Calculated properties

We ran r2SCAN+rVV10 on an isolated Bi atom on unsupported graphene with a divacancy whose rim has 4 C sites occupied by O (remark: not checked against measurements; assumes that the spin changes freely) and found that its barrier to pass through the sheet from where it lands is 2.30 eV.
We ran PBE0-D4//rev-vdW-DF2 on solid Cr(C8H10)(CO)3 (C8H10 has SMILES Cc1cccc(C)c1) (2 formula units per primitive cell of the P21/m molecular crystal) (remark: the same calculation in rev-vdW-DF2 missed its lab check on differences between like compounds; melting and decomposition are ignored; this method overstates metal-organics' vapor pressures, on average over tenfold) and found that its log10 of the vapor pressure in Pa (25 °C) is -0.8, its log10 of the vapor pressure in Pa (50 °C) is 0.5, its log10 of the vapor pressure in Pa (100 °C) is 2.6, its log10 of the vapor pressure in Pa (150 °C) is 4.1 and its sublimation temperature at a vapor pressure of 1 Torr is 361 K.